Calculated properties

Compound, Case, Functional, Remark, Result
a-Al₂O₃ (7.2 OH/nm²), "reaction O-H* + WCl5 → O-WCl4* + HCl at a full inhibitor layer of (dimethylamino)trimethylsilane (bound by SiMe3(NMe2) + H* → SiC3H9* + C2H7N; 2.7 per nm²), 1.11 nm² cell, gas at 10 Pa", transition-state theory on r²SCAN+rVV10, "not checked against measurements; from a constrained structure, not a true saddle; one patch of a glass that a learned potential made; the slab has a lower form; with estimated vibrations", "log10 of the net rate per site in s⁻¹, ignoring competing reactions (250 °C) -8.4; log10 of the net rate per site in s⁻¹, ignoring competing reactions (400 °C) -6.7; log10 of the net rate per site in s⁻¹, ignoring competing reactions (550 °C) -5.5"
clean C54-TiSi₂(001), "Si atom (bonded to 2 N and 2 C) of intact adsorbed SiMe2(NMe2)2, coverage 0.64 per nm²", PBEsol ΔSCF on r²SCAN+rVV10 geometries, "its lab check passed, but had no case like this; the thin slab distorts; the surface is metastable, as it has a lower form; the hole is probably overscreened in this small cell", "core-level Si 2p3/2 binding energy (from the Fermi level, calibrated to one measured line) 102.03 eV; core-level Si 2p3/2 binding-energy shift (relative to the substrate's own line) 2.87 eV"
gaseous SnH(CF3), name: hydrido(trifluoromethyl)tin, ωB97M-V//ωB97X-D3(BJ), -, root-mean-square radius of the orbital emptied by vertical ionization 1.9 Å
polar orthorhombic (Pca21) HfO2 with Sr on 3.12% of the cation sites and compensating vacancies on 1.56% of the O sites, "(111) film at +2% biaxial strain, one quasi-random Hf31SrO63 cell", r2SCAN meta-GGA, not checked against measurements, mean static permittivity (at fixed strain) 24.5; static permittivity normal to the film (at fixed strain) 22.7; mean optical permittivity 4.64; static permittivity along the long axis a (at fixed strain) 20.9; static permittivity along b (at fixed strain) 26.1; static permittivity along the polar axis c (at fixed strain) 26.4